Simulation summary

[PBE0-D3(BJ)/SMD//B3LYP-D4] cleavage of the Ti–O bond of the titanium silicate cluster model Ti(OSiH3)2(OH)-OSiH3 by HF2⁻ in water, 3 additional explicit waters, etchant concentration 1 mol/L, via initial coordination of the entering group to the metal (remark: this method missed its lab check; the change with temperature is unreliable; rough, as its top isn't a saddle; the metal has fewer neighbors than in many solids, so may react far more easily than its film; the metal may hold too few waters; ωB97M-V's barriers on metals are below measured ones; forms with a further bridge, which can be much lower, were left out): common logarithm of the transition-state theory (TST) rate per bond per second in 1 molar etchant at 80 °C = 6.0
[PBE0-D3(BJ)/SMD//B3LYP-D4] the aqueous oxidation of the Ge-H bond of Ge(SiH3)2(OH)-H (a cluster model of SiGe) by H2O2, 3 further explicit waters, etchant at 1 mol/L, multistep oxidation (remark: this method missed its lab check; the change with temperature is unreliable; ωB97M-V's barriers for Ge and SiGe are far above those from measured etch rates): common logarithm of the transition-state theory (TST) rate per bond per second in 1 molar etchant at 80 °C = -9.6